Calculated properties

[r2SCAN+U] triclinic Mn3AgF8 (space group P-1): shear modulus = 31 GPa, Young's modulus = 82 GPa
[DFT (r2SCAN)] Cr4VWS12 (space group Amm2): shear modulus = 21 GPa, Young's modulus = 52 GPa
[r2SCAN+rVV10] hexagonal AgRaSb (space group P6_3/mmc): shear modulus = 28 GPa, Young's modulus = 69 GPa
[DFT (r2SCAN)] rhombohedral Ga7Ni8Ge (space group R3): shear modulus = 78 GPa, Young's modulus = 203 GPa
[DFT (r2SCAN)] rhombohedral VCu12As3S16 (space group R3c): shear modulus = 35 GPa, Young's modulus = 91 GPa
[DFT (r2SCAN)] tetragonal Au2SrS2 (space group I4_1/amd): shear modulus = 14 GPa, Young's modulus = 37 GPa
[r2SCAN+U] MgVSiO4 (space group Imma): shear modulus = 102 GPa, Young's modulus = 258 GPa
[DFT (r2SCAN)] tetragonal ZrH2: shear modulus = 27 GPa, Young's modulus = 75 GPa
[r2SCAN+rVV10] monoclinic TaO2 (space group P2_1/c): shear modulus = 94 GPa, Young's modulus = 252 GPa
[DFT (r2SCAN)] triclinic Fe3Li2N3 (space group P1): shear modulus = 54 GPa, Young's modulus = 140 GPa
[r2SCAN+rVV10] cubic Pd4TiSc3Sb4 (space group P-43m): shear modulus = 47 GPa, Young's modulus = 125 GPa
[r2SCAN+rVV10] hexagonal V2MgSe3 (space group P-6m2): shear modulus = 47 GPa, Young's modulus = 118 GPa
[DFT (r2SCAN)] rhombohedral NbZrN3 (space group R3c): shear modulus = 42 GPa, Young's modulus = 120 GPa
[DFT (r2SCAN)] cubic In3Pd4Ge (space group Im-3m): shear modulus = 27 GPa, Young's modulus = 75 GPa
[r2SCAN+rVV10] monoclinic In12P10S3 (space group Cc): shear modulus = 26 GPa, Young's modulus = 67 GPa
[DFT (r2SCAN)] tetragonal AlCo3 (space group P4/mmm): shear modulus = 98 GPa, Young's modulus = 249 GPa
[DFT (r2SCAN)] tetragonal Ni3La4Ca2N6 (space group I4mm): shear modulus = 51 GPa, Young's modulus = 132 GPa
[DFT (PBEsol)] Ti3Mn4Al (space group Im-3m): shear modulus = 83 GPa, Young's modulus = 216 GPa
[DFT (r2SCAN)] BaLaYHfO6 (space group P21): shear modulus = 76 GPa, Young's modulus = 196 GPa
[r2SCAN+D4] cubic Ge3Sb2Se3 (space group Pm-3m): shear modulus = 32 GPa, Young's modulus = 82 GPa
[r2SCAN+U] triclinic Li10Fe6VP8O32 (space group P1): shear modulus = 47 GPa, Young's modulus = 120 GPa
[DFT (r2SCAN)] tetragonal TiCrN (space group P4/nmm): shear modulus = 158 GPa, Young's modulus = 372 GPa
[DFT (r2SCAN)] trigonal Sn2CaBaGe2 (space group P-3m1): shear modulus = 26 GPa, Young's modulus = 66 GPa
[DFT (r2SCAN)] Ti2Ta4VCr11 (space group P-3m1): shear modulus = 93 GPa, Young's modulus = 247 GPa